Computed values

Calculations on CGaMnV (space group No. 187) with DFT (PBEsol) yield a net moment of 0.3 μB/atom.